Task: estimate the LC-ωPBE-D3(BJ)/SMD//B3LYP-D4 result for the aqueous cleavage of the Si-Si bond of Si(OH)3-SiH3 (a cluster model of silicon) by OH⁻ (3 further explicit waters, etchant at 1 mol/L, associative path) (remark: this method missed its lab check; the change with temperature is unreliable).
Answer: log₁₀(k_TST/s⁻¹) per bond (80 °C, [etchant] = 1 M) 5.2

Task: estimate the DFT-PBEsol result for W on Co's site in hcp Co (space group P63/mmc) (remark: the same calculation in RPBE missed its lab check).
Answer: relaxation volume 3.4 Å3, rate of change of formation energy with (001) in-plane biaxial tensile strain -91 meV/% and ∂E_form/∂ε for [100] uniaxial loading with free lateral relaxation, tensile strain positive -27 meV/%

Q: What does HSE06 on r²SCAN geometries give for an In atom (neighbours O at 2.05, 2.12, 2.18, 2.21, 2.30 and 2.55 Å; nearest metal Ga at 3.15 Å; 5.31 Å from the defect) at an O vacancy holding one H (charge 0; as H on metal; the missing O was bonded to 1 In and 3 Ga; nearest metals Ga at 2.1 Å, In at 2.1 Å, Ga at 2.3 Å, Ga at 2.4 Å and Ga at 3.3 Å) in amorphous In-Ga oxide (In:Ga = 1:2) (remark: a learned potential made the glass; this form is never the stable one in HSE06)?
A: The s contribution to the local spin moment in the PAW sphere is 0.001 electrons, the p-orbital spin population in the atom's PAW sphere is 0.001 electrons and the d component of the site-projected spin magnetisation (PAW sphere) is 0.000 electrons.

Task: estimate the r²SCAN+rVV10 result for tin cluster containing 3 atoms, supported on copper(100) (putative global minimum, unreacted with the surface) (remark: this method missed its lab check).
Answer: per-atom dissociation energy of the supported cluster into isolated adatoms 0.12 eV, detachment energy of one atom to an isolated adatom 0.23 eV and per-atom atomisation energy of the adsorbed cluster into gas-phase atoms, leaving the clean slab 4.14 eV

Task: estimate the r²SCAN+rVV10 result for isolated Zn atom on defective free-standing ML 1T-ZrS2 (one V_S, upper S sublayer) (landing site when arriving from above).
Answer: atoms-in-molecules (AIM) charge on Zn 0.10 e and shortest Zn-Zr distance 3.07 Å

Task: estimate the rev-vdW-DF2//r²SCAN+rVV10 result for acetylacetone (enol) adsorbed on bare hexagonal La2O3(0001) (coverage 0.83 per nm², intact) (remark: at best metastable, as a reacted form is lower in r2SCAN+rVV10).
Answer: adsorbate binding energy E_b (more negative = stronger binding) -1.15 eV

Task: estimate the DFT-r2SCAN result for interstitial Si in ferroelectric LiTaO3 (space group R3c).
Answer: shortest Si–O bond length, q = +2 1.65 Å

Q: What does DFT-HSE06 give for Nb(i) in Si (charge +1, spin 1, about C3v symmetry, nucleus: Si with 4 Si at 2.33 to 2.44 Å and 1 Nb at 2.49 Å, 2.49 Å from the atom with the most spin, mean of 3 alike) (remark: sensitive to the k-mesh)?
A: The integrated spin magnetization in the atom's Voronoi volume is 0.046 electrons, the atomic s spin population ρ_s (PAW sphere) is -0.004 electrons, the p-orbital spin population in the atom's PAW sphere is -0.008 electrons and the N_d↑ − N_d↓ in the atom's PAW sphere is 0.015 electrons.

Q: What does ωB97X-D3(BJ) give for the activated complex through which N2H4 oxidatively adds to Co(CO)3 in the gas phase to yield Co(NH2)2(CO)3 (doublet-state reaction)?
A: The r_N–N (bond being broken) is 1.85 Å, the Mayer bond index of the cleaving N–N bond is 0.64 and the forming Co–N bond length is 1.97 Å.

Q: What does rev-vdW-DF2 give for SiHF3(ads) → SiHF2(ads) + F(ads) on hexagonal MoSi2(10-11) (Si termination) (remark: not checked against measurements; the surface itself rearranges; a pose with a barely broken bond is lower)?
A: The energy change of the surface reaction, each species adsorbed on its own is -0.13 eV.

Task: estimate the harmonic transition-state theory on optB88-vdW//rev-vdW-DF2 result for the reaction Ti(N(CH3)2)(NH2)* → Ti(HN(CH3)2)(NH)* on N/Ti-terminated TiN(100) (remark: the same calculation in rev-vdW-DF2 missed its lab check on barriers).
Answer: 200 °C forward rate constant, log10(k/s⁻¹) -8.8, 300 °C forward rate constant, log10(k/s⁻¹) -4.7, 400 °C forward rate constant, log10(k/s⁻¹) -1.9 and common logarithm of the rate constant of the back reaction in s⁻¹ at 300 °C 4.9

Task: estimate the PBE0-D3(BJ)//ωB97X-D3(BJ) result for the gas-phase dissociative ionization e⁻ + WCpH2 → WH2⁺ (rearranged) + Cp + 2 e⁻ (remark: not checked against measurements; a ground state's spin is unsure).
Answer: thermochemical reaction threshold ΔE(0 K) 12.50 eV

Q: What does rev-vdW-DF2 give for the reaction SiF* + H* → HF* + Si* on Si-terminated MnP-type RhSi(011) (axes b < a < c) (remark: not checked against measurements)?
A: The energy change of the surface reaction, each species adsorbed on its own is 1.26 eV.

Q: What does LAK give for F on O's site in a stack of amorphous SiO2 between Ru(0001) electrodes with 1.1 more O per nm² (2.4 Å from the electrode's outer plane at interface 1, at a site bonded to 1 Ru + 1 Si, 10.5×10¹³ per cm²) (remark: one site in one model)?
A: The Bader electrons gained by the electrode from the defect is 0.48 and the net Bader charge of the F atom is -0.89 e.

Q: What does transition-state theory on rev-vdW-DF2//r²SCAN+rVV10 give for the reaction GaCl3(g) + H* → GaCl2* + HCl(g) (exchange with a surface group; the molecule's Cl atom bonds to the surface group's H atom, and the rest of the molecule stays on the surface) at a surface Al atom on H-covered AlN(0001) (H on three top atoms in four, 1.00 nm² cell) (remark: not checked against measurements)?
A: The log10 of the rate in s⁻¹ per unoccupied site for gas-phase reactant at 1 Torr crossing the barrier at 1100 °C is 3.1, the log10 of the rate in s⁻¹ per unoccupied site for gas-phase reactant at 1 Torr crossing the barrier at 1350 °C is 3.0, the log10 of the rate in s⁻¹ per unoccupied site for gas-phase reactant at 1 Torr crossing the barrier at 1600 °C is 3.0, the log10 of the rate constant in s⁻¹ from the adsorbed state at 1100 °C is 8.0, the log10 of the rate constant in s⁻¹ from the adsorbed state at 1350 °C is 8.8 and the log10 of the rate constant in s⁻¹ from the adsorbed state at 1600 °C is 9.4.

Q: What does r²SCAN+rVV10 give for the etch step (*O)SiF3 + NH3(g) → *OH + SiF3(NH2)(g) (NH3 breaking the last Si-O back bond; once the site has reacted with 2 HF) on amorphous SiO2 surface bearing 4.1 OH per square nanometer (four-coordinate Si site, Si-F = 1.56/1.57/1.57 Å and Si-O = 1.60 Å in the initial state, 1.60 Å bond dissociates, 1.45 nm² periodic cell) (remark: one patch of a glass that a learned potential made; one site of one small amorphous model; the surface is metastable, as it has a lower form)?
A: The Si-N distance at the transition state (a bond that the reaction forms) is 1.76 Å, the O-H distance at the transition state (a bond that the reaction forms) is 1.63 Å, the nitrogen–hydrogen separation in the transition state for the bond that breaks is 1.07 Å and the silicon–oxygen separation in the transition state for the bond that breaks is 2.68 Å.